First-principles data

HfTiSb (Pnma), (210) surface | r²SCAN (remark: on (210), with the saddle 0.54 eV below the gas) | dissociative adsorption barrier of gas-phase H2O (r2SCAN): 0.00 eV
hexagonal Hf2Ni3Si (10-12) (P63/mmc) | r²SCAN (remark: on (10−12), with the saddle 0.95 eV below the gas) | dissociative adsorption barrier of gas-phase H2O (r2SCAN): 0.00 eV
hexagonal Tc3Ni (10-10) (P63/mmc) | r²SCAN (remark: on (10−10), with the saddle 0.16 eV below the gas) | dissociative adsorption barrier of gas-phase H2O (r2SCAN): 0.00 eV
hexagonal InTi3N2 (10-10) (P63/mmc) | r²SCAN (remark: on (10−10), with the saddle 0.35 eV below the gas) | dissociative adsorption barrier of gas-phase H2O (r2SCAN): 0.00 eV
orthorhombic LiMn2N3 (001) (Cmc21) | r²SCAN (remark: on the LiMn2 side of (001), with the saddle 0.02 eV below the gas) | dissociative adsorption barrier of gas-phase H2O (r2SCAN): 0.00 eV
tetragonal Sc4NiIr3 (114) (I4/mmm) | r²SCAN (remark: on (114), with the saddle 0.88 eV below the gas) | dissociative adsorption barrier of gas-phase H2O (r2SCAN): 0.00 eV
rhombohedral NdFe12B6 (02-21) (R-3m) | r²SCAN (remark: on (02−21), with the saddle 0.47 eV below the gas) | dissociative adsorption barrier of gas-phase H2O (r2SCAN): 0.00 eV
hexagonal HfTiAl (11-20) (P63/mmc) | r²SCAN (remark: on (11−20), with the saddle 0.59 eV below the gas) | dissociative adsorption barrier of gas-phase H2O (r2SCAN): 0.00 eV
orthorhombic Hf3Cu2Ge3 (130) (Cmcm) | r²SCAN (remark: on (130), with the saddle 0.70 eV below the gas) | dissociative adsorption barrier of gas-phase H2O (r2SCAN): 0.00 eV
WNiB (Pnma), (210) surface | r²SCAN (remark: on (210), with the saddle 0.26 eV below the gas) | dissociative adsorption barrier of gas-phase H2O (r2SCAN): 0.00 eV
tetragonal HfZr5Si4 (001) (P4/m) | r²SCAN (remark: on the Zr side of (001), with the saddle 0.91 eV below the gas) | dissociative adsorption barrier of gas-phase H2O (r2SCAN): 0.00 eV
orthorhombic Ba2Sn (001) (Pnma) | r²SCAN (remark: on (001), with the saddle 0.86 eV below the gas) | dissociative adsorption barrier of gas-phase H2O (r2SCAN): 0.00 eV
orthorhombic Y3Cu11 (011) (Immm) | r²SCAN (remark: on (011), with the saddle 0.49 eV below the gas) | dissociative adsorption barrier of gas-phase H2O (r2SCAN): 0.00 eV
orthorhombic TiIrGe (210) (Pnma) | r²SCAN (remark: on (210), with the saddle 0.60 eV below the gas) | dissociative adsorption barrier of gas-phase H2O (r2SCAN): 0.00 eV
orthorhombic Ca2In (100) (Pnma) | r²SCAN (remark: on the first side of (100), with the saddle 0.80 eV below the gas) | dissociative adsorption barrier of gas-phase H2O (r2SCAN): 0.00 eV
cubic Zr4Pd2N (111) (Fd-3m) | r²SCAN (remark: on the Zr3N side of (111), with the saddle 0.97 eV below the gas) | dissociative adsorption barrier of gas-phase H2O (r2SCAN): 0.00 eV
Zr4GaN2 (Cmcm), (130) surface | r²SCAN (remark: on (130), with the saddle 0.70 eV below the gas) | dissociative adsorption barrier of gas-phase H2O (r2SCAN): 0.00 eV
monoclinic Tb3Cu2Ge4 (310) (C2/m) | r²SCAN (remark: on (310), with the saddle 0.68 eV below the gas) | dissociative adsorption barrier of gas-phase H2O (r2SCAN): 0.00 eV
orthorhombic TaNb2Mo2 (010) (Cmcm) | r²SCAN (remark: on the Nb side of (010), with the saddle 0.43 eV below the gas) | dissociative adsorption barrier of gas-phase H2O (r2SCAN): 0.00 eV
monoclinic Ti6VGa5 (001) (P2/m) | r²SCAN (remark: on (001), with the saddle 0.42 eV below the gas) | dissociative adsorption barrier of gas-phase H2O (r2SCAN): 0.00 eV
SmCo4Sn6 (I-42m), (001) surface | r²SCAN (remark: on (001), with the saddle 0.22 eV below the gas) | dissociative adsorption barrier of gas-phase H2O (r2SCAN): 0.00 eV
orthorhombic TaFeB3 (131) (Cmcm) | r²SCAN (remark: on (131), with the saddle 0.13 eV below the gas) | dissociative adsorption barrier of gas-phase H2O (r2SCAN): 0.00 eV
orthorhombic LaNi2In (001) (Pmma) | r²SCAN (remark: on (001), with the saddle 0.12 eV below the gas) | dissociative adsorption barrier of gas-phase H2O (r2SCAN): 0.00 eV
Dy3Cu6Sn5 (Immm), (011) surface | r²SCAN (remark: on the DyCuSn side of (011), with the saddle 0.41 eV below the gas) | dissociative adsorption barrier of gas-phase H2O (r2SCAN): 0.00 eV
hexagonal CaCu2Si (0001) (P63/mmc) | r²SCAN (remark: on the Ca side of (0001), with the saddle 0.63 eV below the gas) | dissociative adsorption barrier of gas-phase H2O (r2SCAN): 0.00 eV
BaInBi (Pnma), (101) surface | r²SCAN (remark: on (101), with the saddle 0.41 eV below the gas) | dissociative adsorption barrier of gas-phase H2O (r2SCAN): 0.00 eV
RhTe2 (Pa-3), (100) surface | r²SCAN (remark: on (100), O next to Te, H to Rh) | dissociative adsorption barrier of gas-phase H2O (r2SCAN): 1.22 eV | activation barrier E_a for H2O(ads) dissociation calculated with the r2SCAN functional: 1.44 eV | transition-state energy E_TS for dissociative adsorption of H2O (r²SCAN): 1.217 eV | E_ads(dissociated H2O, adjacent fragments, r2SCAN): 0.71 eV
orthorhombic Sr2Cu9Al (001) (Cmmm) | r²SCAN (remark: on the SrCu2 side of (001), with the saddle 0.08 eV below the gas) | dissociative adsorption barrier of gas-phase H2O (r2SCAN): 0.00 eV
B2 FeCo (110) | r²SCAN (remark: on (110), next to Co and Fe) | dissociative adsorption barrier of gas-phase H2O (r2SCAN): 0.13 eV | activation barrier E_a for H2O(ads) dissociation calculated with the r2SCAN functional: 0.58 eV | transition-state energy E_TS for dissociative adsorption of H2O (r²SCAN): 0.129 eV | E_ads(dissociated H2O, adjacent fragments, r2SCAN): -1.03 eV
tetragonal YFe4Al8 (110) (I4/mmm) | r²SCAN (remark: on the Fe side of (110)) | dissociative adsorption barrier of gas-phase H2O (r2SCAN): 0.00 eV
trigonal Zr6N (0001) (P-3m1) | r²SCAN (remark: on the first side of (0001), with the saddle 0.84 eV below the gas) | dissociative adsorption barrier of gas-phase H2O (r2SCAN): 0.00 eV
Ti8C3N2 (R-3m), (01-12) surface | r²SCAN (remark: on the Ti2C side of (01−12), with the saddle 0.90 eV below the gas) | dissociative adsorption barrier of gas-phase H2O (r2SCAN): 0.00 eV